Calculated properties

Compound  Space group  Case  Functional  Remark  E_f [eV]
orthorhombic ordered Sn0.25Si0.25Ge0.5  Pmc2_1  neutral Ge vacancy defect (site 4 of 4), 32-atom cell, from the pure elements  DFT-PBEsol  doubtful  1.35
orthorhombic MoSSe  Pmma  neutral S antisite on the Se site, 24-atom cell, from the pure elements  r2SCAN+D3(BJ)  -  -0.44